Simulation summary

rhombohedral SrRhCl6 [R-3m, No. 166] was studied in DFT-PBEsol, where its calculated band gap equals 0.00 eV.